Simulation summary

Within Stillinger-Weber (force field), Zn3HgCd2S6 (space group P3m1) is found to have an arithmetic mean of the Voigt and Reuss shear moduli of 34.29 GPa, an aggregate Young's modulus Y (VRH) of 90.23 GPa, an elastic constant C11 of 135.5 GPa, an elastic constant C12 of 57.34 GPa, an elastic constant C13 of 54.24 GPa and an elastic constant C33 of 132.4 GPa.
RbCsHOCl (space group P1) was studied in GAM, where its arithmetic mean of the Voigt and Reuss shear moduli equals 4.12 GPa, its aggregate Young's modulus Y (VRH) equals 11.12 GPa, its Poisson's ratio from the Hill-averaged bulk and shear moduli equals 0.350, its longitudinal sound speed in the polycrystalline material equals 2.385 km s⁻¹ and its shear sound speed (polycrystalline) equals 1.145 km s⁻¹.
CuBa2O2F (space group R-3m) was studied in PET-OMAD-S (machine-learned potential), where its arithmetic mean of the Voigt and Reuss shear moduli equals 14.91 GPa, its aggregate Young's modulus Y (VRH) equals 40.82 GPa, its elastic constant C11 equals 83.85 GPa, its elastic constant C12 equals 52.94 GPa, its elastic constant C13 equals 35.41 GPa and its elastic constant C33 equals 62.81 GPa.
AlGaCuIr (space group Cmme) was studied in PET-OMat-S (machine-learned potential), where its arithmetic mean of the Voigt and Reuss shear moduli equals 80.47 GPa, its aggregate Young's modulus Y (VRH) equals 208.4 GPa, its Poisson's ratio from the Hill-averaged bulk and shear moduli equals 0.295, its longitudinal sound speed in the polycrystalline material equals 5.103 km s⁻¹, its shear sound speed (polycrystalline) equals 2.753 km s⁻¹ and its Debye temperature Θ_D from the average sound velocity equals 381.6 K.
Within MACE-MPA-0+D3(BJ) (machine-learned potential), ScIn3Se4Te2 (space group Cm) is found to have an arithmetic mean of the Voigt and Reuss shear moduli of 12.24 GPa, an aggregate Young's modulus Y (VRH) of 32.61 GPa and a Poisson's ratio from the Hill-averaged bulk and shear moduli of 0.332.
Within SG4, CdMgCa2O4 (space group Cmmm) is found to have an arithmetic mean of the Voigt and Reuss shear moduli of 77.26 GPa, an aggregate Young's modulus Y (VRH) of 192.6 GPa, a highest Γ-point phonon frequency of the simulation cell of 516.7 cm-1, a formation energy referenced to the Cmmm phases of Mg3CdO4 and Ca3CdO4 of 40.90 meV atom⁻¹, a Poisson's ratio from the Hill-averaged bulk and shear moduli of 0.246 and a longitudinal sound speed in the polycrystalline material of 6.995 km s⁻¹.
Sn2CuNi3 (space group P6/mmm) was studied in SevenNet-l3i5 (machine-learned potential), where its arithmetic mean of the Voigt and Reuss shear moduli equals 35.39 GPa, its aggregate Young's modulus Y (VRH) equals 96.64 GPa, its elastic constant C11 equals 154.4 GPa, its elastic constant C12 equals 109.4 GPa, its elastic constant C13 equals 80.90 GPa and its elastic constant C33 equals 231.3 GPa.
InAg5O4 (space group P2/m) was studied in SevenNet-l3i5 (machine-learned potential) (remark: doubtful: it relaxed to a cell whose proportions differ from the given one's by over 8%), where its arithmetic mean of the Voigt and Reuss shear moduli equals 21.35 GPa, its aggregate Young's modulus Y (VRH) equals 59.57 GPa, its Poisson's ratio from the Hill-averaged bulk and shear moduli equals 0.395, its longitudinal sound speed in the polycrystalline material equals 3.899 km s⁻¹, its shear sound speed (polycrystalline) equals 1.624 km s⁻¹ and its Debye temperature Θ_D from the average sound velocity equals 223.1 K.
GaCuMg4 (space group I422) was studied in PET-MAD-S 1.6 (machine-learned potential), where its arithmetic mean of the Voigt and Reuss shear moduli equals 26.53 GPa, its aggregate Young's modulus Y (VRH) equals 68.20 GPa, its elastic constant C11 equals 75.30 GPa, its elastic constant C12 equals 43.90 GPa, its elastic constant C13 equals 36.94 GPa and its elastic constant C33 equals 91.04 GPa.
Ga2ZrMg (space group P4/mmm) was studied in PET-OMAD-S (machine-learned potential), where its arithmetic mean of the Voigt and Reuss shear moduli equals 50.21 GPa, its aggregate Young's modulus Y (VRH) equals 124.0 GPa, its elastic constant C11 equals 125.8 GPa, its elastic constant C12 equals 31.00 GPa, its elastic constant C13 equals 62.99 GPa and its elastic constant C33 equals 152.8 GPa.
Within PET-MAD-S 1.6 (machine-learned potential), AlInSe3 (space group Cc) is found to have an arithmetic mean of the Voigt and Reuss shear moduli of 17.66 GPa, an aggregate Young's modulus Y (VRH) of 43.63 GPa, a Poisson's ratio from the Hill-averaged bulk and shear moduli of 0.235, a longitudinal sound speed in the polycrystalline material of 3.353 km s⁻¹, a shear sound speed (polycrystalline) of 1.972 km s⁻¹ and a Debye temperature Θ_D from the average sound velocity of 215.1 K.
Within DFT-PBEsol, BiIn2Al2AsSb2 (space group Fmm2) is found to have an arithmetic mean of the Voigt and Reuss shear moduli of 24.21 GPa, an aggregate Young's modulus Y (VRH) of 62.27 GPa, a Poisson's ratio from the Hill-averaged bulk and shear moduli of 0.286, a longitudinal sound speed in the polycrystalline material of 3.838 km s⁻¹, a shear sound speed (polycrystalline) of 2.100 km s⁻¹ and a Debye temperature Θ_D from the average sound velocity of 222.7 K.